With DFT (PBE), we obtain for zirconium silicon telluride (ZrSiTe) (P4/nmm) a magnetic moment per atom of 0.00 Bohr magnetons per atom. Calculations on BaLuPt2 (Pmn21) with r2SCAN meta-GGA yield a V/N of 24.9 Å^3/atom. With r2SCAN meta-GGA, we obtain for NaSi2N3 (Cmc21) a ρ of 3.18 g cm⁻³, a decomposition energy (negative if stable) of -132 meV per atom and a cohesive energy of the solid of 5.35 eV atom⁻¹. With r²SCAN+rVV10, we obtain for Y2Te2S (Immm) a V/N of 30.9 Å^3/atom. Calculations on the (001) facet of ThAsSe (P4/nmm) with r²SCAN+rVV10 yield a specific surface energy of 0.60 J/m^2. Calculations on Tl2Pt2O7 pyrochlore with r²SCAN+rVV10 yield a ρ of 11.55 g cm⁻³, a decomposition energy (negative if stable) of -162 meV per atom and a cohesive energy of the solid of 4.27 eV atom⁻¹. Calculations on the (100) facet of Ca3PtN (Pm-3m) with r²SCAN+rVV10 yield a specific surface energy of 0.87 J/m^2. With r²SCAN+rVV10, we obtain for CsCl-type rubidium chloride a theoretical band gap of 5.86 eV. As measured, RbCl (rocksalt, Fm-3m) has a band gap of 8.2 eV (80 K, direct, Γ15(3/2)-Γ1 interband threshold, optical absorption). Calculations on EuCuTeF (P4/nmm) with r2SCAN meta-GGA yield a theoretical band gap of 0.88 eV. With r²SCAN+rVV10, we obtain for Ca4AsCl5 (C2/m) a V/N of 27.4 Å^3/atom. Calculations on CaIF (P4/nmm) with DD-r²SCANH with spin-orbit coupling yield an E_g^dir − E_g (DD-r2SCANH) of 0.12 eV. With r²SCAN+rVV10, we obtain for ZrOI2 (R3m) an enthalpy of formation of -1.91 eV atom⁻¹.